Simulation summary

crystal; system; method; distance from the Cu atom to its nearest neighbour, Ge (charge +1) [Å]
rhombohedral GeTe; Cuᵢ defect; DD-RSH-CAM; 2.42